DFT results

- tetragonal CoFe2Mn (110) (P4mm), 5.9 Å thick film: PET-OMat-S (machine-learned potential) surface energy per unit area 2.5 J/m2
- NaBi (P4/mmm), (110) surface, 4.9 Å film: optB88-vdW surface energy per unit area 0.3 J/m2
- hexagonal Na3Sb (0001), 9.5 Å thick film: PBE+D3 (remark: doubtful: it includes the strain energy of another functional's geometry) surface energy per unit area 0.4 J/m2
- LaB6 (Pm-3m), (111) surface, 11.9 Å film: PBE (remark: doubtful: it includes the strain energy of another functional's geometry) surface energy per unit area 1.6 J/m2